formula; space group; theory; real relative permittivity (n² − k²) at 633 nm; absorptive part ε_2 of the complex permittivity for 633 nm light
Y3S2; #166; r²SCAN; -4.5; 11
CaMgGa; Pnma; r²SCAN; -13; 25